With isotropic Eliashberg theory in r2SCAN, we obtain for Al4Si (I4/m) a superconducting transition temperature from isotropic Eliashberg theory of 5.4 K. In experiments on Al0.8Si0.2 (alloy, Fm-3m), the superconducting temperature is 11 K (approximate value and composition, metastable, high-pressure synthesized). Calculations on ZnN<sub>2</sub>O<sub>2</sub>F<sub>4</sub> (Pmmn, no. 59) with r2SCAN+rVV10 yield a ρ of 3.20 g/cc, a formation energy with respect to competing phases of 2 meV atom⁻¹ and a cohesive energy of 3.49 eV per atom. Calculations on WSi<sub>2</sub>O<sub>6</sub> (C2/c, no. 15) with self-consistent phonons (a learned potential corrected by r2SCAN+U, on DFT's structure as the potential relaxed it when warm) yield a lattice vibrational free energy F<sub>ph</sub>(600 K) within SCPH (MLFF corrected to r2SCAN+U) of 0.8 meV atom⁻¹, a V(600 K) from SCPH with an r2SCAN+U-corrected interatomic potential of 12.39 Å3/atom and an anharmonicity score at 600 K from SCPH using a potential corrected to the r2SCAN+U level of 0.28. With r2SCAN meta-GGA, we obtain for AlTi<sub>3</sub>Nb<sub>2</sub>N<sub>3</sub>(110) surface (P4/mmm, no. 123) a surface formation energy of 1.71 J m⁻².